DFT results

r²SCAN+SOC predicts that Ni₃Au₃Ag₂ [Fmm2] has a maximum magnitude of the site-projected orbital moment of 0.054 Bohr magnetons.
MS1 predicts that C11b Ti₂Pd ([100] axis strained by -2.25%, remaining dimensions unchanged) has an electronic DOS in a window of about ±0.2 eV centered on the Fermi energy of 0.584 states/eV per atom, an average electron speed at the Fermi level of 4.482 10⁵ m/s, an energy relative to the unstrained structure of 7.592 meV per atom and a σ_uniaxial (tensile > 0) of -6.119 GPa.
DFT (r2SCAN) predicts that CdGa₄Sb₄Te [R3m] has a ΔEf of -0.27 eV atom⁻¹.
optB86b-vdW gives HfNbRuN₃ [P312] an atomic volume of 10.9 A^3/atom.
DFT (r2SCAN) gives Sc₄SnC₂Se [P6̄m2] an atomic volume of 17.4 A^3/atom.
MACE-MPA-0 (machine-learned potential) gives SrAuSb [P6̄m2] ([112̄0] axis strained by +1.6%, remaining dimensions unchanged) a lowest zone-center optical phonon frequency (negative if imaginary) of 29.10 cm⁻¹.
HSE12s gives Fe₇Al₂ [P3̄m1] (+3.6% biaxial strain parallel to (0001)) an electronic DOS in a window of about ±0.2 eV centered on the Fermi energy of 0.407 states/eV per atom, a spin polarisation near the Fermi level of -45.45 %, a maximum local spin moment of 3.400 Bohr magnetons, an energy relative to the unstrained structure of 14.78 meV per atom and an average in-plane stress (tensile positive) of 6.793 GPa.
DFT-PBEsol gives GaAl2As3 [I-4m2] (+2.4% biaxial strain in the (110) plane) a lowest zone-center optical phonon frequency (negative if imaginary) of 77.19 cm⁻¹, a directionally averaged lattice thermal conductivity κL at 300 K of 34.28 W/m-K, a κ_lat ⊥ c at 300 K of 37.26 W/m-K and a κl,avg (300 K, no isotope scattering) of 34.62 W/m-K.